Calculations on PtPdK4Te4 [Pmmm] with DFT-r2SCAN yield a mass per unit volume of 4.91 g/cm^3 and a formation energy with respect to competing phases of 0 meV/atom.
With DFT-r2SCAN, we obtain for NaB2AsO6 [P43212] a mass per unit volume of 3.61 g/cm^3, a formation energy with respect to competing phases of 86 meV/atom and an E_coh of 5.36 eV/atom.